LDA run on FeNiTlTeS (space group C2221) (remark: not the ground state; doubtful: it includes the strain energy of another functional's geometry) finished: energy of mixing from FeNiTlS2 and FeNiTlTe2 in the I-4m2 structure = 17.34 meV/atom